DFT results

transition-state theory on optB88-vdW//r²SCAN+rVV10 (no better than guessing on published processes) predicts that the initial uptake of Mo(CO)6 after the inhibitor 1-hexyne (100 Pa; a full layer wherever it stays) on W(110) (bare) against a-Si3N4 terminated by NH2 at 4.3 per nm² and NH at 4.3 per nm² (at 10 Pa precursor) (remark: r2SCAN+rVV10 missed its lab check on sticking probabilities; first steps on ideal surfaces, not a film's selectivity; one patch of a glass that a learned potential made; the slab has a lower form; this approach missed its lab check on selectivity; uptake on W(110) is rough) has a log10 of the uptake rate on W(110) over that on Si3N4 (150 °C) of -48.7, a log10 of the uptake rate on W(110) over that on Si3N4 (250 °C) of -39.8 and a log10 of the uptake rate on W(110) over that on Si3N4 (350 °C) of -33.8.